mBEEF predicts that the (10-10) surface of MgSc₂B₆ [P6/mmm] (14.0 Å thick) (remark: doubtful: it includes the strain energy of another functional's geometry) has a surface energy of 2.86 J/m2.
r2SCAN+D3(BJ) gives neutral interstitial Lu in Lu₂O₂Se [P6₃/mmc] (relative to the pure elements, supercell of 30 atoms) a formation energy of 5.31 eV.